Relaxed structures from a DFT study of interstitial O near the interface of amorphous Al2O3 on β-Ga2O3(-201)

They can include metastable forms and reference structures, such as a clean host or a free molecule. Learned potentials proposed many of the starting structures, and made any amorphous part.

A periodic cell (Al48Ga60O163, charge +1, net moment 1 μB), relaxed in r2SCAN:
271
Lattice="10.5862 0 0 0.3246 10.5813 0 0 0 25.3893" pbc="T T T"
Al 0.461 9.93 0.027
Ga 5.962 8.675 0.12
Ga 3.673 6.65 0.217
Ga 9.872 2.249 0.345
Ga 7.82 0.138 0.413
Ga 1.685 4.229 0.442
O 3.371 4.849 0.824
O 5.44 6.934 0.782
O 7.597 9.07 1.033
O 0.975 2.667 1.085
O 0.395 5.509 1.072
O 4.758 9.947 1.095
O 9.581 0.465 1.178
O 3.875 1.907 1.227
O 6.194 4.013 1.15
O 8.38 6.124 1.152
O 6.641 1.427 1.253
O 2.599 7.686 1.275
O 10.477 8.485 1.304
O 1.839 10.424 1.308
O 8.795 3.377 1.397
Ga 6.444 5.87 2.012
Ga 4.331 3.749 2.077
Ga 2.066 1.591 2.221
Ga 1.026 7.178 2.233
Ga 8.679 8.012 2.176
Ga 3.203 9.269 2.151
Ga 5.056 0.782 2.405
Ga 7.255 2.885 2.47
Ga 9.362 4.936 2.469
Ga 10.825 10.101 2.622
O 4.928 5.297 3.126
O 7.109 7.346 3.149
O 2.752 3.196 3.16
O 9.876 6.702 3.249
O 3.302 0.376 3.282
O 5.489 2.515 3.32
O 7.647 4.625 3.348
O 2.053 6.023 3.416
O 4.27 8.182 3.405
O 1.471 8.822 3.397
O 0.614 1.064 3.484
O 9.246 9.431 3.456
O 6.438 10.247 3.5
O 8.305 1.756 3.595
O 10.498 3.918 3.562
Ga 3.766 6.488 3.932
Ga 1.639 4.348 4.045
Ga 5.972 8.525 3.993
Ga 7.778 0.088 4.142
Ga 9.991 2.252 4.136
Ga 3.157 0.52 5.132
Ga 9.72 6.872 5.113
Ga 5.345 2.641 5.17
Ga 7.524 4.759 5.19
Ga 1.342 8.954 5.23
O 4.856 0.958 5.707
O 9.224 5.202 5.727
O 0.809 7.28 5.732
O 3.024 9.437 5.74
O 7.035 3.078 5.752
O 3.632 6.606 5.843
O 2.014 1.71 5.932
O 4.193 3.836 5.922
O 1.453 4.486 5.91
O 6.374 5.955 5.926
O 8.575 8.038 5.94
O 5.833 8.706 5.876
O 7.653 0.248 5.985
O 9.826 2.383 5.986
O 10.749 10.16 5.972
Ga 2.632 3.249 6.927
Ga 4.814 5.383 6.913
Ga 1.862 6.231 6.922
Ga 7.02 7.473 6.935
Ga 4.061 8.346 6.9
Ga 6.219 10.466 6.943
Ga 0.463 1.128 6.963
Ga 8.07 2.013 6.992
Ga 10.247 4.137 6.966
Ga 9.196 9.575 6.971
O 3.06 5.021 7.944
O 5.244 7.131 7.938
O 2.494 7.77 7.947
O 9.266 0.773 8.003
O 6.513 1.426 7.999
O 0.874 2.893 7.957
O 8.699 3.548 8.031
O 0.32 5.648 7.997
O 7.426 9.205 7.964
O 4.679 9.876 7.958
O 1.488 0.061 8.203
O 3.658 2.178 8.16
O 5.851 4.327 8.199
O 8.039 6.403 8.226
O 10.223 8.517 8.219
Ga 3.195 0.49 8.722
Ga 5.339 2.641 8.702
Ga 7.537 4.738 8.804
Ga 9.742 6.834 8.778
Ga 1.341 8.952 8.754
Ga 9.13 0.929 9.849
Ga 0.744 3.046 9.799
Ga 2.879 5.18 9.792
Ga 5.107 7.307 9.783
Ga 7.323 9.309 9.812
O 2.431 3.487 10.349
O 4.58 5.636 10.327
O 0.234 1.387 10.4
O 6.807 7.651 10.406
O 8.971 9.831 10.415
O 6.105 10.495 10.527
O 3.055 0.64 10.583
O 5.218 2.738 10.567
O 10.206 4.284 10.578
O 1.77 6.37 10.644
O 9.609 7.007 10.649
O 3.937 8.456 10.587
O 1.199 9.111 10.619
O 7.985 2.133 10.712
O 7.41 4.82 10.713
Ga 6.376 1.406 11.49
Ga 5.55 4.614 11.549
Ga 1.288 0.292 11.601
Ga 3.466 2.399 11.572
Ga 8.753 3.694 11.616
Ga 4.563 9.968 11.611
Ga 0.23 5.814 11.676
Ga 7.84 6.638 11.718
Ga 2.403 7.896 11.651
Ga 10.031 8.758 11.65
O 4.003 4.01 12.53
O 4.665 1.128 12.636
O 1.956 1.815 12.607
O 10.641 10.312 12.615
O 6.249 6.041 12.656
O 8.474 8.19 12.66
O 2.827 9.629 12.651
O 7.436 0.474 12.802
O 9.723 2.592 12.822
O 6.22 3.152 12.799
O 9.126 5.466 12.757
O 0.653 7.578 12.774
O 5.638 8.905 12.816
O 1.245 4.704 12.852
O 3.424 6.87 12.928
Ga 9.143 0.925 13.339
O 7.404 3.447 13.317
Ga 0.827 3.01 13.392
Ga 2.911 5.185 13.446
Ga 7.313 9.373 13.409
Ga 5.128 7.263 13.464
Al 4.686 1.245 14.446
Al 2.792 9.78 14.421
Al 9.203 5.579 14.585
Al 0.573 7.715 14.592
O 4.451 10.192 14.918
O 6.289 1.695 15.007
O 1.306 0.304 15.138
O 0.246 6.051 15.116
O 9.054 1.001 15.174
O 0.83 2.954 15.226
O 8.799 3.995 15.203
O 2.168 8.292 15.153
O 3.582 2.352 15.331
Al 7.12 3.281 15.255
O 2.937 5.084 15.251
O 8.027 6.708 15.317
O 5.327 7.378 15.307
O 7.26 9.476 15.261
O 5.767 4.511 15.358
O 9.98 8.801 15.413
Al 1.95 1.744 15.975
Al 6.452 6.134 15.998
Al 7.241 0.617 16.126
Al 4.119 3.932 16.118
Al 9.814 2.858 16.234
Al 5.539 9.062 16.163
Al 10.48 10.422 16.174
Al 8.47 8.258 16.401
Al 1.437 5.226 16.456
O 7.791 2.499 16.834
Al 2.326 8.373 16.961
O 5.636 0.102 17.08
O 0.053 1.437 17.146
O 10.615 4.225 17.237
O 3.939 9.078 17.25
O 6.747 8.048 17.326
O 8.693 10.307 17.274
O 2.733 4.232 17.419
O 1.534 6.834 17.356
O 1.033 9.533 17.438
O 2.604 1.082 17.543
O 6.965 5.283 17.459
O 5.132 3.495 17.739
O 9.337 7.207 17.707
Al 4.084 0.156 17.92
Al 6.976 3.445 18.181
Al 1.061 0.494 18.293
Al 8.283 5.937 18.399
Al 0.357 7.428 18.717
Al 3.837 4.119 18.755
Al 7.793 0.452 18.899
Al 10.286 4.11 18.951
O 8.529 4.222 18.977
Al 6.629 8.223 19.118
O 6.699 1.882 19.157
O 10.714 5.759 19.578
O 2.108 7.913 19.631
O 4.39 0.445 19.66
O 4.187 5.571 19.673
O 7.515 6.782 19.741
O 4.927 8.332 19.706
O 7.552 9.568 19.745
O 9.162 0.658 19.918
O 0.501 2.852 19.865
O 10.314 8.582 19.938
O 1.184 0.177 19.954
O 3.502 2.929 20.014
Al 3.609 7.178 20.131
Al 5.246 2.055 20.26
Al 1.964 3.05 20.847
Al 4.433 9.711 20.796
Al 10.547 1.258 20.927
O 5.845 3.717 20.929
Al 1.251 9.11 20.859
Al 9.082 9.568 20.913
Al 5.046 5.295 21.337
Al 0.341 5.816 21.332
Al 8.003 6.482 21.422
O 1.677 4.647 21.678
O 9.256 5.222 21.845
O 4.098 6.855 21.812
O 2.933 9.424 21.766
O 10.626 10.224 21.94
O 5.432 1.467 21.956
O 1.582 1.805 21.972
O 0.924 7.318 22.013
O 8.669 8.012 21.952
O 6.417 6.23 22.083
O 5.564 9.307 22.08
O 9.509 2.196 22.239
O 8.161 10.535 22.321
Al 6.176 0.058 22.748
O 4.302 4.381 22.739
Al 5.627 3.121 22.75
Al 5.491 7.636 22.834
Al 8.905 3.719 22.902
Al 9.269 0.637 23.227
Al 2.669 4.748 23.177
O 7.203 3.696 23.482
Al 3.109 9.406 23.561
Al 1.744 1.71 23.697
Al 0.991 7.363 23.746
Al 8.633 8.271 23.702
O 6.922 7.948 24
O 3.063 0.524 24.103
O 2.073 3.398 24.157
O 2.212 6.124 24.216
O 9.878 7.024 24.248
O 4.276 8.159 24.19
O 1.532 8.947 24.266
O 0.239 1.019 24.366
O 5.28 2.409 24.394
O 9.764 4.127 24.414
O 9.416 9.716 24.409
O 6.208 10.49 24.501
O 8.259 1.661 24.67
Al 4.497 0.967 25.14
Al 6.823 2.877 25.143
Al 9.583 5.64 25.298

A periodic cell (Al48Ga60O163, charge +1, net moment 1 μB), relaxed in r2SCAN:
271
Lattice="10.5862 0 0 0.3246 10.5813 0 0 0 25.3893" pbc="T T T"
Al 0.468 9.927 0.022
Ga 5.971 8.675 0.12
Ga 3.685 6.651 0.211
Ga 9.882 2.251 0.336
Ga 7.832 0.138 0.411
Ga 1.697 4.229 0.432
O 3.385 4.85 0.812
O 5.451 6.936 0.779
O 7.608 9.07 1.027
O 0.989 2.666 1.072
O 6.207 4.013 1.138
O 0.405 5.507 1.062
O 8.391 6.125 1.144
O 4.768 9.948 1.089
O 9.591 0.467 1.172
O 6.652 1.429 1.244
O 3.885 1.907 1.218
O 2.611 7.687 1.267
O 10.49 8.487 1.296
O 1.851 10.425 1.298
O 8.811 3.381 1.39
Ga 6.461 5.873 2.005
Ga 4.345 3.753 2.068
Ga 3.214 9.272 2.145
Ga 2.08 1.595 2.212
Ga 1.04 7.181 2.224
Ga 8.694 8.017 2.17
Ga 5.069 0.788 2.398
Ga 7.27 2.892 2.459
Ga 9.38 4.941 2.461
Ga 10.842 10.107 2.615
O 2.767 3.202 3.148
O 4.943 5.301 3.116
O 7.126 7.352 3.143
O 9.894 6.71 3.238
O 3.317 0.381 3.275
O 5.504 2.522 3.309
O 7.662 4.634 3.334
O 2.07 6.028 3.406
O 4.286 8.187 3.395
O 1.49 8.827 3.387
O 9.262 9.438 3.445
O 0.632 1.069 3.474
O 10.517 3.924 3.55
O 6.455 10.254 3.488
O 8.322 1.762 3.58
Ga 3.783 6.493 3.923
Ga 1.657 4.353 4.038
Ga 5.988 8.533 3.984
Ga 7.795 0.096 4.131
Ga 10.008 2.258 4.122
Ga 3.182 0.532 5.125
Ga 9.741 6.889 5.102
Ga 5.366 2.657 5.16
Ga 7.545 4.777 5.176
Ga 1.37 8.963 5.22
O 4.881 0.972 5.696
O 7.058 3.094 5.733
O 9.247 5.218 5.706
O 0.832 7.292 5.722
O 3.051 9.449 5.732
O 3.65 6.62 5.832
O 2.043 1.723 5.925
O 4.209 3.852 5.905
O 1.473 4.496 5.901
O 6.395 5.975 5.909
O 8.599 8.065 5.92
O 5.854 8.726 5.866
O 7.679 0.266 5.972
O 9.855 2.393 5.97
O 10.782 10.172 5.957
Ga 2.659 3.262 6.924
Ga 10.277 4.151 6.947
Ga 4.832 5.4 6.895
Ga 1.884 6.245 6.915
Ga 7.042 7.501 6.915
Ga 4.085 8.365 6.898
Ga 6.243 10.488 6.935
Ga 0.494 1.139 6.95
Ga 8.098 2.03 6.974
Ga 9.226 9.592 6.955
O 0.902 2.905 7.949
O 3.079 5.033 7.933
O 5.267 7.151 7.923
O 2.519 7.785 7.943
O 9.306 0.781 7.976
O 6.538 1.448 7.981
O 8.724 3.573 7.99
O 0.341 5.665 7.984
O 7.452 9.235 7.953
O 4.707 9.896 7.958
O 1.524 0.077 8.203
O 3.691 2.196 8.161
O 5.87 4.345 8.167
O 8.071 6.442 8.187
O 10.255 8.538 8.21
Ga 3.227 0.51 8.734
Ga 5.373 2.663 8.699
Ga 7.561 4.774 8.739
Ga 9.768 6.856 8.765
Ga 1.372 8.969 8.755
Ga 9.189 0.916 9.82
Ga 0.787 3.052 9.792
Ga 2.902 5.196 9.783
Ga 5.126 7.333 9.769
Ga 7.343 9.346 9.801
O 2.47 3.502 10.349
O 4.601 5.661 10.306
O 0.281 1.392 10.395
O 6.823 7.69 10.39
O 9 9.836 10.41
O 6.141 10.534 10.543
O 3.1 0.668 10.6
O 8.033 2.125 10.604
O 5.267 2.783 10.569
O 10.241 4.287 10.562
O 7.452 4.887 10.619
O 1.79 6.385 10.634
O 9.632 7.017 10.638
O 3.962 8.483 10.587
O 1.223 9.127 10.622
Ga 6.439 1.458 11.487
Ga 5.59 4.622 11.502
Ga 1.317 0.311 11.614
Ga 3.504 2.437 11.601
Ga 8.757 3.692 11.55
Ga 2.429 7.906 11.644
Ga 4.599 9.998 11.614
Ga 0.243 5.817 11.663
Ga 7.857 6.649 11.675
Ga 10.051 8.771 11.652
O 6.938 3.287 12.494
O 4.081 4.031 12.531
O 1.973 1.842 12.618
O 6.27 6.049 12.621
O 10.654 10.334 12.62
O 4.731 1.211 12.665
O 9.09 5.438 12.729
O 8.486 8.197 12.651
O 2.847 9.648 12.652
O 7.447 0.505 12.832
O 9.687 2.623 12.819
O 1.261 4.713 12.833
O 0.656 7.575 12.765
O 5.649 8.925 12.824
O 3.439 6.876 12.926
Ga 9.158 0.95 13.35
Ga 0.805 3.029 13.374
Ga 2.94 5.176 13.424
Ga 5.153 7.261 13.45
Ga 7.33 9.384 13.401
O 6.372 3.413 13.684
Al 2.778 9.774 14.421
Al 4.655 1.277 14.472
Al 9.125 5.545 14.557
Al 0.551 7.686 14.579
O 4.431 10.216 14.926
O 1.281 0.288 15.139
O 8.682 3.942 15.121
O 10.76 6.026 15.097
O 2.146 8.28 15.139
O 9.04 1.002 15.196
O 6.234 1.695 15.153
O 0.768 2.942 15.211
O 2.854 5.068 15.237
O 7.992 6.695 15.33
O 5.301 7.408 15.291
O 7.256 9.466 15.264
O 3.534 2.369 15.353
Al 7.01 3.346 15.445
O 9.971 8.788 15.404
O 5.654 4.611 15.539
Al 1.892 1.741 15.987
Al 7.247 0.57 16.143
Al 4.035 3.959 16.148
Al 6.421 6.229 16.129
Al 5.504 9.066 16.139
Al 9.734 2.824 16.206
Al 10.487 10.404 16.167
Al 1.372 5.214 16.432
Al 8.479 8.224 16.386
O 7.817 2.515 16.911
Al 2.306 8.354 16.946
O 5.637 0.043 17.113
O 0.06 1.427 17.137
O 10.544 4.212 17.216
O 3.916 9.061 17.239
O 1.499 6.821 17.332
O 6.705 7.958 17.307
O 8.692 10.277 17.284
O 2.706 4.244 17.445
O 1.019 9.513 17.44
O 2.59 1.065 17.542
O 7.022 5.242 17.492
O 9.329 7.201 17.713
O 5.133 3.455 17.812
Al 4.065 0.134 17.924
Al 1.05 0.476 18.298
Al 6.983 3.432 18.286
Al 8.327 5.906 18.44
Al 0.354 7.421 18.71
Al 3.824 4.103 18.779
Al 7.791 0.424 18.909
Al 10.284 4.073 18.945
O 8.535 4.197 19.063
Al 6.622 8.191 19.113
O 6.703 1.841 19.195
O 10.701 5.739 19.564
O 2.1 7.888 19.622
O 4.372 0.431 19.661
O 4.184 5.563 19.675
O 4.921 8.318 19.699
O 7.55 9.533 19.736
O 7.517 6.764 19.75
O 9.168 0.629 19.914
O 0.51 2.821 19.852
O 10.311 8.559 19.942
O 1.184 0.149 19.955
O 3.489 2.916 20.035
Al 3.602 7.166 20.133
Al 5.226 2.039 20.255
Al 4.43 9.696 20.794
Al 10.549 1.232 20.927
Al 1.953 3.034 20.856
O 5.846 3.709 20.91
Al 1.247 9.085 20.862
Al 9.081 9.547 20.914
Al 5.048 5.287 21.333
Al 0.336 5.808 21.321
Al 8.002 6.471 21.433
O 1.669 4.637 21.673
O 4.098 6.846 21.812
O 2.933 9.403 21.763
O 9.259 5.217 21.851
O 10.624 10.204 21.941
O 5.424 1.458 21.952
O 1.574 1.785 21.974
O 0.927 7.308 22.005
O 8.669 8.001 21.958
O 6.415 6.218 22.089
O 5.564 9.296 22.075
O 9.509 2.183 22.229
O 8.159 10.526 22.313
Al 6.175 0.051 22.741
Al 5.629 3.11 22.741
O 4.303 4.369 22.727
Al 5.492 7.628 22.835
Al 8.909 3.707 22.894
Al 9.268 0.628 23.223
Al 2.672 4.743 23.167
O 7.206 3.686 23.469
Al 3.111 9.396 23.558
Al 1.748 1.701 23.697
Al 0.994 7.354 23.74
Al 8.636 8.264 23.707
O 6.924 7.942 23.999
O 3.067 0.514 24.098
O 2.081 3.392 24.147
O 2.213 6.116 24.209
O 9.882 7.017 24.244
O 4.277 8.15 24.187
O 1.534 8.939 24.259
O 0.241 1.012 24.361
O 5.283 2.403 24.386
O 9.77 4.116 24.406
O 9.418 9.712 24.407
O 6.211 10.484 24.493
O 8.265 1.657 24.662
Al 4.502 0.961 25.134
Al 6.826 2.87 25.133
Al 9.59 5.63 25.291

A periodic cell (Al48Ga60O163, charge +1, net moment 1 μB), relaxed in r2SCAN:
271
Lattice="10.5862 0 0 0.3246 10.5813 0 0 0 25.3893" pbc="T T T"
Al 0.468 9.933 0.028
Ga 5.977 8.686 0.127
Ga 3.688 6.666 0.213
Ga 9.887 2.265 0.34
Ga 7.839 0.15 0.424
Ga 1.701 4.245 0.428
O 3.389 4.864 0.812
O 5.454 6.953 0.792
O 7.611 9.084 1.038
O 0.995 2.682 1.078
O 6.215 4.024 1.141
O 0.404 5.519 1.067
O 4.77 9.961 1.097
O 9.598 0.481 1.18
O 3.891 1.921 1.225
O 8.393 6.141 1.156
O 6.659 1.443 1.254
O 2.618 7.703 1.276
O 10.497 8.503 1.305
O 1.858 10.441 1.306
O 8.831 3.397 1.408
Ga 6.475 5.894 2.011
Ga 4.355 3.774 2.072
Ga 2.092 1.616 2.218
Ga 1.049 7.199 2.232
Ga 8.705 8.037 2.181
Ga 3.221 9.289 2.155
Ga 5.08 0.809 2.405
Ga 7.284 2.912 2.464
Ga 9.398 4.96 2.469
Ga 10.856 10.132 2.623
O 4.955 5.32 3.12
O 2.781 3.223 3.155
O 9.908 6.733 3.246
O 7.138 7.372 3.156
O 3.333 0.405 3.287
O 5.52 2.544 3.321
O 7.677 4.655 3.342
O 2.084 6.05 3.416
O 4.298 8.21 3.405
O 1.504 8.852 3.396
O 0.647 1.093 3.486
O 9.275 9.464 3.453
O 6.469 10.28 3.501
O 8.337 1.789 3.595
O 10.535 3.949 3.565
Ga 3.798 6.515 3.93
Ga 1.676 4.374 4.05
Ga 6.001 8.557 3.99
Ga 7.809 0.122 4.143
Ga 10.024 2.283 4.134
Ga 3.214 0.562 5.136
Ga 9.765 6.924 5.111
Ga 5.397 2.689 5.173
Ga 7.574 4.808 5.183
Ga 1.393 9.001 5.23
O 4.91 1.006 5.716
O 9.275 5.251 5.716
O 0.857 7.328 5.729
O 3.076 9.48 5.743
O 7.087 3.128 5.752
O 3.677 6.646 5.842
O 4.243 3.883 5.921
O 1.508 4.524 5.913
O 6.425 6 5.928
O 8.625 8.11 5.919
O 5.874 8.755 5.874
O 7.704 0.311 5.985
O 2.09 1.755 5.954
O 9.892 2.43 5.985
O 10.81 10.217 5.972
Ga 2.708 3.292 6.949
Ga 4.864 5.428 6.914
Ga 1.917 6.279 6.915
Ga 7.068 7.543 6.913
Ga 4.114 8.397 6.907
Ga 0.529 1.179 6.968
Ga 8.13 2.07 6.992
Ga 10.317 4.186 6.955
Ga 9.251 9.637 6.964
Ga 6.272 10.533 6.955
O 3.112 5.066 7.948
O 5.293 7.178 7.936
O 2.548 7.82 7.948
O 9.333 0.835 8.002
O 6.581 1.485 8.023
O 0.955 2.943 7.965
O 8.762 3.611 8.007
O 0.375 5.705 7.981
O 7.478 9.282 7.954
O 4.739 9.929 7.972
O 1.562 0.12 8.215
O 3.755 2.243 8.217
O 5.898 4.371 8.202
O 8.109 6.495 8.169
O 10.287 8.586 8.206
Ga 3.266 0.55 8.748
Ga 7.596 4.832 8.719
Ga 5.438 2.694 8.791
Ga 9.806 6.902 8.754
Ga 1.404 9.011 8.753
Ga 9.196 0.989 9.849
Ga 0.86 3.08 9.809
Ga 2.945 5.231 9.795
Ga 5.165 7.362 9.783
Ga 7.362 9.418 9.8
O 4.64 5.687 10.332
O 0.304 1.438 10.404
O 2.541 3.535 10.386
O 6.863 7.754 10.369
O 9.024 9.893 10.407
O 10.314 4.334 10.543
O 5.833 0.011 10.56
O 3.122 0.703 10.613
O 7.525 4.972 10.59
O 1.829 6.423 10.631
O 9.678 7.072 10.62
O 3.997 8.507 10.606
O 1.253 9.161 10.618
O 8.038 2.177 10.712
O 5.376 2.838 10.693
Ga 8.816 3.77 11.501
Ga 1.349 0.344 11.613
Ga 6.461 1.45 11.605
Ga 5.629 4.686 11.558
Ga 7.914 6.71 11.629
Ga 2.449 7.94 11.65
Ga 10.083 8.816 11.64
Ga 4.614 10.027 11.624
Ga 3.544 2.47 11.662
Ga 0.295 5.865 11.67
O 1.991 1.872 12.627
O 4.168 4.034 12.628
O 6.281 6.209 12.563
O 8.536 8.215 12.649
O 10.692 10.368 12.61
O 4.699 1.172 12.695
O 9.178 5.495 12.695
O 2.854 9.658 12.663
O 7.519 0.438 12.83
O 9.706 2.672 12.796
O 7.092 3.997 12.789
O 1.319 4.735 12.826
O 0.679 7.603 12.766
O 5.676 8.978 12.845
O 3.447 6.898 12.937
Ga 9.203 0.986 13.343
O 6.859 2.797 13.302
Ga 0.824 3.064 13.376
Ga 7.372 9.357 13.442
Ga 2.983 5.193 13.455
Ga 5.139 7.337 13.455
Al 2.733 9.735 14.437
Al 4.582 1.172 14.501
Al 9.135 5.503 14.522
Al 0.52 7.668 14.584
O 4.389 10.117 14.959
O 1.249 0.264 15.141
O 6.154 1.571 15.14
O 8.661 3.903 15.068
O 10.757 5.995 15.084
O 9.063 1.027 15.179
O 0.761 2.944 15.207
Al 7.013 3.159 15.241
O 2.111 8.245 15.158
O 5.703 4.428 15.334
O 2.894 5.055 15.261
O 7.976 6.637 15.284
O 5.303 7.324 15.305
O 7.245 9.416 15.294
O 3.487 2.303 15.351
O 9.926 8.763 15.409
Al 1.842 1.713 16.008
Al 6.406 6.034 15.952
Al 4.042 3.876 16.123
Al 7.152 0.524 16.196
Al 9.706 2.793 16.174
Al 5.489 8.978 16.202
Al 10.435 10.389 16.177
Al 1.354 5.168 16.435
Al 8.423 8.162 16.372
O 7.75 2.48 16.829
Al 2.267 8.316 16.968
O 0.058 1.418 17.131
O 5.915 10.573 17.145
O 10.496 4.188 17.196
O 1.462 6.78 17.341
O 6.727 8.004 17.338
O 3.886 8.996 17.272
O 8.679 10.328 17.299
O 2.644 4.172 17.425
O 6.917 5.242 17.442
O 0.976 9.485 17.442
O 2.564 1.014 17.548
O 5.071 3.474 17.729
O 9.288 7.16 17.695
Al 4.024 0.08 17.949
Al 6.927 3.423 18.173
Al 1.02 0.444 18.298
Al 8.224 5.903 18.395
Al 3.777 4.099 18.747
Al 0.305 7.39 18.706
Al 7.77 0.443 18.924
Al 10.229 4.072 18.927
O 8.47 4.197 18.988
O 6.654 1.859 19.147
Al 6.612 8.21 19.122
O 10.676 5.722 19.564
O 2.08 7.882 19.615
O 4.346 0.423 19.677
O 4.154 5.551 19.659
O 7.484 6.76 19.745
O 4.908 8.32 19.709
O 7.532 9.553 19.759
O 9.142 0.643 19.931
O 0.467 2.832 19.855
O 10.282 8.55 19.934
O 1.156 0.14 19.958
O 3.469 2.913 20.014
Al 3.587 7.161 20.12
Al 5.204 2.038 20.257
Al 1.929 3.038 20.838
Al 4.41 9.688 20.81
Al 10.533 1.235 20.931
O 5.819 3.702 20.917
Al 1.225 9.072 20.858
Al 9.063 9.548 20.92
Al 5.028 5.281 21.325
Al 0.319 5.799 21.316
Al 7.984 6.465 21.425
O 1.656 4.635 21.669
O 9.239 5.209 21.845
O 4.082 6.84 21.801
O 2.91 9.396 21.768
O 10.606 10.198 21.943
O 5.417 1.455 21.953
O 1.564 1.789 21.965
O 0.906 7.304 22.001
O 8.649 7.996 21.955
O 6.398 6.213 22.088
O 5.542 9.294 22.092
O 9.498 2.182 22.24
O 8.147 10.519 22.332
Al 6.161 0.048 22.749
Al 5.615 3.111 22.741
O 4.29 4.372 22.732
Al 5.478 7.619 22.837
Al 8.896 3.707 22.901
Al 9.26 0.628 23.231
Al 2.657 4.744 23.163
O 7.193 3.685 23.471
Al 3.099 9.392 23.561
Al 1.742 1.703 23.689
Al 0.979 7.354 23.737
Al 8.624 8.272 23.704
O 6.913 7.945 24.003
O 3.058 0.513 24.099
O 2.073 3.392 24.146
O 2.192 6.112 24.211
O 9.869 7.024 24.246
O 4.261 8.137 24.19
O 1.524 8.937 24.264
O 0.239 1.015 24.363
O 5.272 2.402 24.389
O 9.76 4.124 24.41
O 9.412 9.716 24.418
O 6.2 10.487 24.501
O 8.263 1.667 24.673
Al 4.49 0.961 25.14
Al 6.814 2.871 25.134
Al 9.585 5.639 25.297
